First-principles data

At the DFT-r2SCAN level, TiScSi (space group I4/mmm) shows a volumetric mass density of 3.66 g cm⁻³, an energy of cohesion of 5.18 eV per atom and a Fermi-level density of states of 0.586 per eV per atom.
At the r²SCAN+U level, NiCuO<sub>2</sub> (space group Cmme) shows a magnetic moment per atom of 0.00 μB/atom.
According to DFT-r2SCAN, the GaMn<sub>2</sub>Mg(001) surface (space group I4/mmm) has a surface energy per unit area of 1.07 J m⁻².
According to r²SCAN+rVV10, In<sub>3</sub>ScS<sub>6</sub> (space group P3m1) has a mean atomic volume of 23.3 Å³/atom.
At the DFT-r2SCAN level, Mo2N3 (space group P-62m) shows an enthalpy of formation of -0.46 eV per atom.
According to DFT-r2SCAN, the MgScCBr(10-10) surface (space group P6<sub>3</sub>mc) has an ionization energy of 4.24 eV.
According to DFT-r2SCAN, Heusler AlVNi<sub>2</sub> has an enthalpy of formation of -0.40 eV per atom.
According to r²SCAN+rVV10, Mn2Pd (space group Cmcm) has a mean atomic volume of 14.6 Å³/atom.
According to DFT-r2SCAN, Ni<sub>24</sub>Mn<sub>3</sub>Si<sub>5</sub> (space group Pm-3m) has a maximum atomic magnetic moment μ<sub>max</sub> of 3.51 μ_B, a magnetisation μ<sub>0M</sub> of 0.67 T, an abs(P(E<sub>F</sub>)) of 36 % and a ferromagnetic stabilization energy relative to the lowest competing magnetic order of 152 meV per magnetic atom.
According to r²SCAN+U, Mo3O5 (space group C2/c) (remark: the magnetic order is undecided) has a maximum atomic magnetic moment μ<sub>max</sub> of 1.61 μ_B and a magnetisation μ<sub>0M</sub> of 0.00 T.
At the r²SCAN+rVV10 level, VPo<sub>2</sub> (space group C2/m) shows an enthalpy of formation of -0.20 eV per atom.
According to DFT-r2SCAN, NiFeAs (space group P4/nmm) has a mean atomic volume of 12.9 Å³/atom.
According to DFT-r2SCAN, CaBa<sub>3</sub>GeN<sub>4</sub> (space group P1) has a volumetric mass density of 5.10 g cm⁻³ and an energy of cohesion of 4.22 eV per atom.
According to DFT-r2SCAN, MoNi<sub>3</sub>O<sub>6</sub> (space group R3) has a magnetic moment per atom of 0.00 μB/atom.
According to r²SCAN+U, Zr<sub>2</sub>NiO<sub>5</sub> (space group Cmmm) has a maximum atomic magnetic moment μ<sub>max</sub> of 1.65 μ_B, a magnetisation μ<sub>0M</sub> of 0.00 T and a ferromagnetic stabilization energy relative to the lowest competing magnetic order of -103 meV per magnetic atom.
According to DFT-r2SCAN, the (110) surface of Cu2MnAl Heusler alloy (space group Fm-3m) has an electron work function of 4.53 eV.
According to diffusion Monte Carlo on cohesion (with LDA's fixed nodes, against r²SCAN+rVV10), α-ZrNI (space group Pmmn) has a cohesive energy correction ΔE<sub>coh</sub> from diffusion quantum Monte Carlo of 0.02 eV per atom.
According to DFT-r2SCAN, Hf<sub>5</sub>Sc<sub>5</sub>Si<sub>6</sub> (space group Amm2) has a volumetric mass density of 7.02 g cm⁻³, an energy of cohesion of 5.76 eV per atom and a Fermi-level density of states of 0.72 per eV per atom.
According to DFT-r2SCAN, Ir<sub>3</sub>ReU<sub>2</sub> (space group P6<sub>3</sub>/mmc) has a maximum atomic magnetic moment μ<sub>max</sub> of 1.95 μ_B, a magnetisation μ<sub>0M</sub> of 0.43 T, an abs(P(E<sub>F</sub>)) of 16 % and a ferromagnetic stabilization energy relative to the lowest competing magnetic order of 5 meV per magnetic atom.
At the r²SCAN+rVV10 level, PtTiF7 (space group C2/c) shows a mean atomic volume of 13.5 Å³/atom.
According to DFT-r2SCAN, CuYLa<sub>2</sub>O<sub>5</sub> (space group R3m) has an enthalpy of formation of -3.16 eV per atom.
At the DFT-HSE06 level, Nb<sub>2</sub>MgO<sub>4</sub> (space group Pnnm) shows a calculated minimum direct energy gap of 2.24 eV.
At the DFT-r2SCAN level, Ni<sub>5</sub>B<sub>3</sub> (space group C2/m) shows an enthalpy of formation of -0.28 eV per atom.
According to DFT-r2SCAN, MnAl3N4 (space group Cm) has an enthalpy of formation of -1.25 eV per atom.
According to DFT-HSE06, RuAg<sub>4</sub>O<sub>5</sub> (space group P-1) has a calculated E<sub>g</sub> of 1.21 eV.
According to r²SCAN+rVV10, BiLa<sub>4</sub>SbO<sub>10</sub> (space group P-1) (spin-unpolarized) has a volumetric mass density of 7.41 g cm⁻³ and an energy of cohesion of 6.15 eV per atom.
At the DFT-r2SCAN level, TcCuN<sub>2</sub> (space group P-6m2) shows an energy relative to competing phases of -23 meV/atom.
At the r²SCAN+rVV10 level, silver bismuthate (AgBiO<sub>3</sub>) (space group R-3) shows a shear modulus of 14 GPa and an elastic modulus (E) of 41 GPa.
According to DFT-r2SCAN, LaBiOSeS (space group P4/nmm) has an enthalpy of formation of -1.96 eV per atom.
At the DFT-r2SCAN level, the In<sub>3</sub>Na(101) surface (space group Pnma) shows a surface energy per unit area of 0.45 J m⁻².
As measured, MgTe (phase not stated) has a density of 3.86 g/cm³ (hexagonal) and a cohesive energy of 571 kJ/mol (heats of formation). According to r²SCAN+rVV10, magnesium telluride (MgTe) (space group P6<sub>3</sub>/mmc) has a volumetric mass density of 4.85 g cm⁻³, an energy relative to competing phases of 27 meV/atom and an energy of cohesion of 3.16 eV per atom.
According to DFT-r2SCAN, Ta2RuAu (space group P4/mmm) has a volumetric mass density of 16.39 g cm⁻³, an energy relative to competing phases of 76 meV/atom, an energy of cohesion of 6.62 eV per atom and a Fermi-level density of states of 0.65 per eV per atom.